orthorhombic Cr7Mg5O16 (space group C2221) | r²SCAN | E_form: -2.64 eV/atom